DFT results

Formula & Case & Functional & Remark & Standard free energy change ΔG° at 25 °C [kJ mol⁻¹] \\
\hline
the aqueous conversion of [Hf(C3H6NO2)(OH)3(H2O)] (distorted octahedral, singlet, ligand bound by 1 amine N and 1 carboxyl O) to [Hf(C3H6NO2)(OH)3(H2O)2] (capped trigonal prismatic, singlet, ligand bound by 1 amine N and 1 carboxyl O) & balanced by liquid water; ligand, in any protonation state: L-alaninate & LC-ωPBE-D3(BJ)/SMD//B3LYP-D4 with no outer waters & not checked against measurements & 34.1 \\
the aqueous conversion of [In(C6H4O2)(H2O)4]⁺ (octahedral, singlet, ligand bound by 2 phenolic O) to [In(C6H5O2)(OH)(H2O)4]⁺ (octahedral, singlet, ligand bound by 1 phenolic O, protonated at phenolic O) & balanced by liquid water; ligand, in any protonation state: catecholate & r2SCAN-D4/SMD//B3LYP-D4 with no outer waters & not checked against measurements & 23.3 \\
aqueous conversion of [Ge(C4H4O6)(OH)3(H2O)]⁻ (octahedral, singlet, ligand bound by 1 alcohol O and 1 carboxyl O, protonated at alcohol O and carboxyl O) to [Ge(C4H4O6)(OH)3]⁻ (trigonal bipyramidal, singlet, ligand bound by 1 alcohol O and 1 carboxyl O, protonated at alcohol O and carboxyl O) & balanced by liquid water; ligand, in any protonation state: L-tartrate & ωB97M-V/SMD//B3LYP-D4 with 12 explicit outer waters and a learned potential's vibrations & not checked against measurements; unsure by about 10 kJ/mol & 15.0 \\
aqueous conversion of [MoO2(C6H5O2)(OH)(H2O)] (distorted octahedral, singlet, ligand bound by 1 phenolic O and 1 phenolic OH, protonated at coordinated phenolic O) to [MoO2(C6H5O2)(OH)] (trigonal bipyramidal, singlet, ligand bound by 1 phenolic O and 1 phenolic OH, protonated at coordinated phenolic O) & balanced by liquid water; ligand, in any protonation state: catecholate & ωB97M-V/SMD//B3LYP-D4 with no outer waters & not checked against measurements & 3.9 \\
the aqueous conversion of [ZrCl(OH)3(H2O)2] (distorted octahedral, singlet) to [ZrCl(OH)3(H2O)3] (capped octahedral, singlet) & balanced by liquid water & ωB97M-V/SMD//B3LYP-D4 with no outer waters & not checked against measurements & 27.9 \\
aqueous conversion of [Ce(H2O)9]⁴⁺ (tricapped trigonal prismatic, singlet) to [Ce(H2O)8]⁴⁺ (square antiprismatic, singlet) & H₂O(l) used to balance the equation & ωB97M-V/SMD//B3LYP-D4 with 12 explicit outer waters and a learned potential's vibrations & not checked against measurements; unsure by about 10 kJ/mol & 7.0 \\
aqueous conversion of [Zr(C10H12N2O8)(H2O)2] (dodecahedral, singlet, ligand bound by 2 amine N and 4 carboxyl O) to [Zr(C10H12N2O8)(H2O)] (pentagonal bipyramidal, singlet, ligand bound by 2 amine N and 4 carboxyl O) & balanced by liquid water; ligand, in any protonation state: ethylenediaminetetraacetate & PBE0-D3(BJ)/SMD//B3LYP-D4 with no outer waters & not checked against measurements & 8.6 \\
the aqueous conversion of [Zr(H3SiO4)(OH)3(H2O)2] (distorted octahedral, singlet, ligand bound by 1 O, protonated at O ×3) to [Zr(H3SiO4)(OH)3(H2O)] (trigonal bipyramidal, singlet, ligand bound by 1 O, protonated at O ×3) & balanced by liquid water; ligand, in any protonation state: silicate & r2SCAN-D4/SMD//B3LYP-D4 with no outer waters & not checked against measurements & 11.8 \\
aqueous conversion of [La(NH3)(OH)(H2O)7]²⁺ (tricapped trigonal prismatic, singlet) to [La(NH3)(OH)(H2O)6]²⁺ (square antiprismatic, singlet) & H₂O(l) used to balance the equation & PBE0-D3(BJ)/SMD//B3LYP-D4 with no outer waters & not checked against measurements & -10.9 \\
aqueous conversion of [Ga(H2PO4)(OH)(H2O)4]⁺ (octahedral, singlet, ligand bound by 1 phosphoryl O, protonated at phosphoryl O ×2) to [Ga(HPO4)(H2O)4]⁺ (octahedral, singlet, ligand bound by 2 phosphoryl O, protonated at phosphoryl O) & balanced by liquid water; ligand, in any protonation state: phosphate & LC-ωPBE-D3(BJ)/SMD//B3LYP-D4 with no outer waters & not checked against measurements & 16.7 \\
aqueous conversion of [WO(C4H4O6)(OH)2(H2O)] (distorted octahedral, singlet, ligand bound by 1 alcohol O and 1 carboxyl O, protonated at alcohol O and carboxyl O) to [WO(C4H4O6)(OH)2] (octahedral, singlet, ligand bound by 1 alcohol O, 1 alcohol OH and 1 carboxyl O, protonated at carboxyl O and coordinated alcohol O) & balanced by liquid water; ligand, in any protonation state: L-tartrate & PBE0-D3(BJ)/SMD//B3LYP-D4 with no outer waters & not checked against measurements & 7.9 \\
aqueous conversion of [NbO(C4H4O6)(OH)2]⁻ (distorted octahedral, singlet, ligand bound by 1 alcohol OH and 2 carboxyl O, protonated at alcohol O and coordinated alcohol O) to [NbO(C4H4O6)(OH)2]⁻ (octahedral, singlet, ligand bound by 1 alcohol O and 2 carboxyl O, protonated at alcohol O and carboxyl O) & ligand, in any protonation state: L-tartrate & ωB97M-V/SMD//B3LYP-D4 with no outer waters & not checked against measurements & 0.0 \\
aqueous conversion of [Ni(SO4)(OH)(H2O)4]⁻ (octahedral, triplet, ligand bound by 1 sulfuryl O) to [Ni(SO4)(OH)(H2O)3]⁻ (octahedral, triplet, ligand bound by 2 sulfuryl O) & balanced by liquid water; ligand, in any protonation state: sulfate & LC-ωPBE-D3(BJ)/SMD//B3LYP-D4 with no outer waters & not checked against measurements & 0.1 \\
aqueous conversion of [Fe(NH3)5(H2O)]²⁺ (octahedral, quintet) to [Fe(NH3)5]²⁺ (trigonal bipyramidal, quintet) & H₂O(l) used to balance the equation & ωB97M-V/SMD//B3LYP-D4 with no outer waters & not checked against measurements & 7.7 \\
the aqueous conversion of [Ga(N2H5)(OH)(H2O)4]³⁺ (octahedral, singlet, ligand bound by 1 amine N, protonated at amine N) to [Ga(N2H4)(H2O)5]³⁺ (octahedral, singlet, ligand bound by 1 amine N) & balanced by liquid water; ligand, in any protonation state: hydrazine & PBE0-D3(BJ)/SMD//B3LYP-D4 with no outer waters & not checked against measurements & 5.4 \\
the aqueous conversion of [Hf(C3H4O3)(OH)2(H2O)3] (pentagonal bipyramidal, singlet, ligand bound by 1 alcohol O and 1 carboxyl O) to [Hf(C3H4O3)(OH)2(H2O)2] (octahedral, singlet, ligand bound by 1 alcohol O and 1 carboxyl O) & balanced by liquid water; ligand, in any protonation state: L-lactate & ωB97M-V/SMD//B3LYP-D4 with 12 explicit outer waters and a learned potential's vibrations & not checked against measurements; unsure by about 10 kJ/mol & 4.0 \\
the aqueous conversion of [In(H2NSO3)(H2O)5]²⁺ (octahedral, singlet, ligand bound by 1 amide N) to [In(H2NSO3)(H2O)6]²⁺ (pentagonal bipyramidal, singlet, ligand bound by 1 amide N) & balanced by liquid water; ligand, in any protonation state: sulfamate & r2SCAN-D4/SMD//B3LYP-D4 with no outer waters & not checked against measurements & 16.3 \\
aqueous conversion of [ZrF3(H2O)5]⁺ (distorted square antiprismatic, singlet) to [ZrF3(H2O)4]⁺ (capped trigonal prismatic, singlet) & H₂O(l) used to balance the equation & ωB97M-V/SMD//B3LYP-D4 with no outer waters & not checked against measurements & -7.9 \\
aqueous conversion of [Pb(C3H4N2)(OH)(H2O)2]⁺ (seesaw, singlet, ligand bound by 1 ring N, protonated at ring N) to [Pb(C3H3N2)(H2O)3]⁺ (seesaw, singlet, ligand bound by 1 ring N) & balanced by liquid water; ligand, in any protonation state: imidazole & LC-ωPBE-D3(BJ)/SMD//B3LYP-D4 with no outer waters & not checked against measurements & 23.7 \\
aqueous conversion of [Ga(C4H4O4)(H2O)5]⁺ (octahedral, singlet, ligand bound by 1 carboxyl O) to [Ga(C4H5O4)(OH)(H2O)4]⁺ (octahedral, singlet, ligand bound by 1 carboxyl O, protonated at carboxyl O) & balanced by liquid water; ligand, in any protonation state: succinate & PBE0-D3(BJ)/SMD//B3LYP-D4 with no outer waters & not checked against measurements & -7.0 \\
aqueous conversion of [Al(OH)2(H2O)3]⁺ (trigonal bipyramidal, singlet) to [Al(OH)2(H2O)4]⁺ (octahedral, singlet) & H₂O(l) used to balance the equation & PBE0-D3(BJ)/SMD//B3LYP-D4 with no outer waters & not checked against measurements & 6.5 \\
the aqueous conversion of [La(C2H3O2)(H2O)8]²⁺ (capped square antiprismatic, singlet, ligand bound by 1 carboxyl O) to [La(C2H3O2)(H2O)7]²⁺ (capped square antiprismatic, singlet, ligand bound by 2 carboxyl O) & balanced by liquid water; ligand, in any protonation state: acetate & ωB97M-V/SMD//B3LYP-D4 with 12 explicit outer waters and a learned potential's vibrations & not checked against measurements; unsure by about 10 kJ/mol & 20.0 \\
aqueous conversion of [Ta(C4H2O4)(OH)3(H2O)] (octahedral, singlet, ligand bound by 2 carboxyl O) to [Ta(C4H2O4)(OH)3(H2O)2] (octahedral, singlet, ligand bound by 1 carboxyl O) & balanced by liquid water; ligand, in any protonation state: maleate & LC-ωPBE-D3(BJ)/SMD//B3LYP-D4 with no outer waters & not checked against measurements & 22.7 \\
aqueous conversion of [As(C2O4)(OH)] (trigonal pyramidal, singlet, ligand bound by 2 carboxyl O) to [As(C2O4)(OH)(H2O)] (seesaw, singlet, ligand bound by 2 carboxyl O) & balanced by liquid water; ligand, in any protonation state: oxalate & r2SCAN-D4/SMD//B3LYP-D4 with no outer waters & not checked against measurements & 6.8 \\
aqueous conversion of [SbCl(OH)2] (trigonal pyramidal, singlet) to [SbCl(OH)2(H2O)] (seesaw, singlet) & H₂O(l) used to balance the equation & ωB97M-V/SMD//B3LYP-D4 with no outer waters & not checked against measurements & 4.0 \\
aqueous conversion of [SnCl2(H2O)2] (seesaw, singlet) to [SnCl2(H2O)] (trigonal pyramidal, singlet) & H₂O(l) used to balance the equation & ωB97M-V/SMD//B3LYP-D4 with no outer waters & not checked against measurements & -2.6 \\
aqueous conversion of [MoO2(OH)2(H2O)] (distorted trigonal bipyramidal, singlet) to [MoO2(OH)2(H2O)2] (octahedral, singlet) & H₂O(l) used to balance the equation & r2SCAN-D4/SMD//B3LYP-D4 with no outer waters & not checked against measurements & 7.0 \\
aqueous conversion of [Sb(SO4)(OH)(H2O)2] (seesaw, singlet, ligand bound by 1 sulfuryl O) to [Sb(HSO4)(OH)2(H2O)] (seesaw, singlet, ligand bound by 1 sulfuryl O, protonated at sulfuryl O) & balanced by liquid water; ligand, in any protonation state: sulfate & ωB97M-V/SMD//B3LYP-D4 with no outer waters & not checked against measurements & -3.3 \\
aqueous conversion of [Zn(C3H10N2)(H2O)4]²⁺ (octahedral, singlet, ligand bound by 2 amine N) to [Zn(C3H10N2)(H2O)2]²⁺ (tetrahedral, singlet, ligand bound by 2 amine N) & balanced by liquid water; ligand, in any protonation state: 1,3-diaminopropane & r2SCAN-D4/SMD//B3LYP-D4 with no outer waters & not checked against measurements & 11.0 \\
aqueous conversion of [Ge(C4H4O6)(OH)2(H2O)] (trigonal bipyramidal, singlet, ligand bound by 1 alcohol O and 1 carboxyl O, protonated at alcohol O and carboxyl O) to [Ge(C4H4O6)(OH)2] (tetrahedral, singlet, ligand bound by 1 alcohol O and 1 carboxyl O, protonated at alcohol O and carboxyl O) & balanced by liquid water; ligand, in any protonation state: L-tartrate & ωB97M-V/SMD//B3LYP-D4 with no outer waters & not checked against measurements & 13.7 \\
aqueous conversion of [Ti(C2H3O2)(OH)3(H2O)] (distorted octahedral, singlet, ligand bound by 2 carboxyl O) to [Ti(C2H3O2)(OH)3(H2O)2] (octahedral, singlet, ligand bound by 1 carboxyl O) & balanced by liquid water; ligand, in any protonation state: acetate & ωB97M-V/SMD//B3LYP-D4 with no outer waters & not checked against measurements & 16.0 \\
aqueous conversion of [Bi(C3H4N2)(OH)(H2O)4]²⁺ (pentagonal pyramidal, singlet, ligand bound by 1 ring N, protonated at ring N) to [Bi(C3H4N2)(OH)(H2O)3]²⁺ (square pyramidal, singlet, ligand bound by 1 ring N, protonated at ring N) & balanced by liquid water; ligand, in any protonation state: pyrazole & PBE0-D3(BJ)/SMD//B3LYP-D4 with no outer waters & not checked against measurements & -2.7 \\